First-principles data

crystal	symmetry	case	theory	remark	a_iso(¹¹⁹Sn) [MHz]	anisotropic part (A∥ − a)/2 of the ¹¹⁹Sn hyperfine interaction [MHz]
rutile SnO2	P42/mnm	Co on Sn's site, charge -1, spin 2, about D2h symmetry, nucleus: Sn with 6 O at 2.06 to 2.07 Å, 5.86 Å from the atom with the most spin, mean of 4 alike	DD-PBE0 on HSE06 geometries	the isotropic part lacks core polarization	1.20	-0.14